Calculated properties

Compound; Case; Functional; Remark; Reaction energy for uptake of the ligand [eV]
glassy ZrF4; reaction Zr(NMe2)2* + F* + HNMe2(g) → Zr(NMe2)3* + HF(g) at a top Zr atom (originally bonded to 6 F), 1.39 nm² supercell; ωB97M-V//r2SCAN+rVV10; "not checked against measurements; a state may be metastable; one site of one small amorphous model"; 1.30
fluorinated m-HfO2(-111), F areal density 18.3 × 10¹⁴ cm⁻²; "reaction Hf(acnac)2* + F* + Hacnac(g) → Hf(acnac)3* + HF(g) (acnac = 4-iminopent-2-en-2-olate) at a top Hf atom (originally bonded to 6 F; already out on the surface, 6.3 Å from its lattice site), rebuilt surface, 1.31 nm² simulation cell"; r2SCAN+rVV10; "not checked against measurements; crowded by its periodic images; includes a rearrangement of the surface; the surface has many rebuilt forms, and lower ones may exist; the surface is metastable, as it has a lower form"; 0.54
fluorinated rutile SnO2(110) slab with 9.3 surface F per nm²; reaction Sn* + F* + Htfac(g) → Sn(tfac)* + HF(g) (tfac = trifluoroacetylacetonate) at a top Sn atom (originally bonded to 5 O and 1 F), 1.29 nm² supercell; RPBE//r2SCAN+rVV10; "not checked against measurements; sensitive to the slab's thickness"; 1.41
(01-12) surface of GaF3 with one extra GaF3 unit; reaction Ga* + F* + SiBr4(g) → GaBr* + SiFBr3(g) at the added Ga atom (originally bonded to 6 F), 2.01 nm² supercell; HSE06-D3(BJ)//r2SCAN+rVV10; not checked against measurements; -0.97